Compound & System & Theory & Remark & Energy of the pre-reaction complex relative to the gas-phase molecule and the bare glass [eV] \\
\hline
amorphous SiO$_{2}$ network averaging 1/6 OH group per Si atom (model stoichiometry Si$_{36}$O$_{75}$H$_{6}$) & reaction Si-O + H2S → Si-SH + H-O of one molecule with one Si-O bond, single typical site: bond length 1.61 Å, Si under attack with 4 O neighbors, departing O with 2 Si neighbors and a bond angle of 156° & r2SCAN on r2SCAN+rVV10 geometries & not checked against measurements; the glass is a bond-switching model & 0.13 \\
borophosphosilicate glass with three B and two P to 14 Si (modelled as Si28B6P4O75) & reaction P=O + H2 → P(H)-OH of one molecule with one P=O bond, at one 1.46 Å bond picked for a low transition state, with the attacked P bonded to O at 1.46, O at 1.55, O at 1.57 and O at 1.57 Å, and the double bond's O to 1 P & r2SCAN+rVV10 & not checked against measurements; the glass is a bond-switching model & 0.21 \\
amorphous Si:H at 10 at.% H concentration (cell composition H$_{12}$Si$_{108}$) & reaction Si-H + H2S → Si-SH + H2 of one molecule with one Si-H bond, one selected 1.5 Å bond with a low TS, the attacked Si bonded to 1 H and 3 Si, the leaving H bonded to 1 Si & PBE0-D3(BJ) on r2SCAN+rVV10 geometries & not checked against measurements; a learned potential made the glass; other bonds change too; some cells of the glass have a lower form & -0.56 \\
amorphous porous organosilicate (SiCOH) with a 2:3 molar ratio of methyl groups to silicon (Si$_{27}$C$_{18}$O$_{45}$H$_{54}$ structural model) & reaction Si-CH3 + HBr → Si-Br + CH4 of one molecule with one Si-CH3 bond, scission of one 1.84 Å bond chosen for its low-lying transition state, with 3 O and 1 C around the attacked silicon and 3 H and 1 Si around the leaving carbon, whose other bonds lie 111°, 111° and 112° from it & PBE0-D3(BJ) on r2SCAN+rVV10 geometries & not checked against measurements; the glass is a bond-switching model & -0.45 \\
SiOₓ glass (x = 1.75, simulated as Si$_{40}$O$_{70}$) & reaction Si-O + H2 → Si-H + H-O of one molecule with one Si-O bond, attack on Si bonded to 3 O and 1 Si, at one 1.65 Å bond chosen for a low-energy TS, the leaving O linking 2 Si at 135° & PBE0-D3(BJ) on r2SCAN+rVV10 geometries & not checked against measurements; the glass is a bond-switching model & -0.13 \\
HfSiO$_{4}$ (amorphous) & reaction Si-O + H2S → Si-SH + H-O of one molecule with one Si-O bond, one site chosen for a low-lying TS, bond length 1.63 Å, attacked Si neighbors: 4 O, leaving O neighbors: 1 Si + 1 Hf, Si–O–Hf angle: 121° & r2SCAN on r2SCAN+rVV10 geometries & not checked against measurements; a learned potential made the glass; other bonds change too; the search is unsure in glasses with a metal & -0.23 \\
Na$_{2}$Si$_{2}$O$_{5}$ (amorphous) & reaction Si-O + HF → Si-F + H-O of one molecule with one Si-O bond, single typical site: bond length 1.61 Å, Si under attack with 4 O neighbors, departing O with 2 Si neighbors and a bond angle of 162° & r2SCAN on r2SCAN+rVV10 geometries & not checked against measurements; a learned potential made the glass; other bonds change too; the search is unsure in glasses with a metal & -0.02 \\
amorphous SiOₓ with x = 1.5 (modelled as Si44O66) & reaction Si-O + HCl → Si-Cl + H-O of one molecule with one Si-O bond, at one 1.66 Å bond picked for a low transition state, with the attacked Si bonded to 2 O and 2 Si, and the leaving O to 2 Si at an angle of 145° to the bond & r2SCAN+rVV10 & not checked against measurements; the glass is a bond-switching model & -0.43 \\
amorphous SiBCN with 8% H (modelled as Si28B24N54C8H10) & reaction Si-N + CH3OH → Si-OCH3 + H-N of one molecule with one Si-N bond, at one 1.78 Å bond picked as typical, with the attacked Si bonded to 4 N, and the leaving N to 3 Si at angles of 111° and 122° to the bond & PBE0-D3(BJ) on r2SCAN+rVV10 geometries & not checked against measurements; the glass is a bond-switching model; this glass's gap and easiest reactions may be those of defects & 1.20 \\
SnO$_{2}$ (amorphous) & reaction Sn-O + NH3 → Sn-NH2 + H-O of one molecule with one Sn-O bond, one typical site with d(Sn–O) = 2.12 Å, CN(attacked Sn) = 6 O, CN(leaving O) = 4 Sn, ∠Sn–O–Sn = 95°, 100° and 117° to this bond & rev-vdW-DF2 on r2SCAN+rVV10 geometries & not checked against measurements; a learned potential made the glass; other bonds change too; the search is unsure in glasses with a metal & 1.81 \\
GeSe$_{2}$ (amorphous) & reaction Ge-Se + NH3 → Ge-NH2 + H-Se of one molecule with one Ge-Se bond, single typical site: bond length 2.35 Å, Ge under attack with 4 Se neighbors, departing Se with 2 Ge neighbors and a bond angle of 107° & r2SCAN+rVV10 & not checked against measurements; a learned potential made the glass & -0.14 \\
OSG network (SiCOH) of composition Si$_{30}$C$_{10}$O$_{55}$H$_{30}$ with a third as many CH3 groups as silicon atoms & reaction Si-O + HBr → Si-Br + H-O of one molecule with one Si-O bond, single typical site: bond length 1.62 Å, Si under attack with 4 O neighbors, departing O with 2 Si neighbors and a bond angle of 137° & r2SCAN on r2SCAN+rVV10 geometries & not checked against measurements; the glass is a bond-switching model & 0.27 \\
Al$_{3}$O$_{3}$N (amorphous) & reaction Al-N + H2 → Al-H + H-N of one molecule with one Al-N bond, attack at Al with 1 O and 3 N nearest neighbors, breaking a typical 1.89 Å bond to N, which has 4 Al neighbors and bond angles of 82°, 88° and 114° with that bond & r2SCAN+rVV10 & not checked against measurements; a learned potential made the glass; the search is unsure in glasses with a metal & 2.10 \\
GeSe (amorphous) & reaction Ge-Ge + NH3 → Ge-NH2 + H-Ge of one molecule with one Ge-Ge bond, for one 2.47 Å bond taken as typical, between an attacked Ge with 2 Se and 2 Ge nearest neighbours and a leaving Ge with 2 Se and 2 Ge at 91°, 102° and 151° to the bond & r2SCAN+rVV10 & not checked against measurements; a learned potential made the glass & -0.05 \\
CaMgSi$_{2}$O$_{6}$ (amorphous) & reaction Ca-O + H2 → Ca-H + H-O of one molecule with one Ca-O bond, one 2.36-Å bond chosen as typical, the Ca under attack bonded to 6 O, the departing O to 1 Si, 1 Mg and 1 Ca at 104° and 129° to that bond & r2SCAN on r2SCAN+rVV10 geometries & not checked against measurements; a learned potential made the glass; the search is unsure in glasses with a metal & 0.09 \\